Simulation summary

DFT (PBEsol) run on MoS4Ta [P-6m2], neutral vacant Ta site, 24-atom host supercell finished: density of states within about 0.4 eV of the Fermi energy = 0.270 states/eV per atom
r2SCAN meta-GGA run on ordered W0.5Mo0.5N [P-3m1], Hf-for-W substitution, site fraction 1/9 finished: energy of substitution = -2.70 eV
LAK run on HfTiO4 [Pc], neutral Ti-on-Hf antisite, 24-atom cell, from the pure elements (remark: doubtful: it includes the strain energy of another functional's geometry) finished: ΔEf = 1.93 eV
DFT (PBEsol) run on Al2CoNi [P2_1] finished: density of states within about 0.2 eV of the Fermi energy = 0.767 states/eV per atom
DFT (PBE) run on NiPdSi2 [Pmn2_1], neutral Si on the Ni site, 32-atom host supercell finished: avg. 1NN radial relaxation around the defect (+ outward, − inward) = 0.072 Å, greatest distance moved by any host atom = 0.262 Å
DFT (PBEsol) run on Ga2Hf5N2Zr [Cm] finished: density of states within about 0.4 eV of the Fermi energy = 0.507 states/eV per atom
AM05 run on Ge2Si2TiZr [F222] finished: density of states within about 0.4 eV of the Fermi energy = 0.361 states/eV per atom
B3LYP run on LaO8Ta2Y [C2], Mo-for-Ta substitution (site 2 of 2), site fraction 1/8 (remark: doubtful) finished: calculated largest spacing between adjacent energy levels near the Fermi level = 2.478 eV